Calculated properties

* HF-treated Si(111) (starting termination of one H per top Si, uptake of 2.6 HF per nm²), recoil ejection of SiF3 from the surface, 1.15 nm² cell, 0 K, initial velocity along the outward normal given to the whole SiF3 unit, which is anchored by 1 Si-Si bond and whose Si sits 0.65 Å below the top atom: r2SCAN+rVV10 on r2SCAN geometries (remark: the same calculation in r2SCAN missed its lab check on differences between elements' cohesive energies) unrelaxed binding energy of SiF3 (cost of removal as a neutral unit, all atoms fixed) 3.43 eV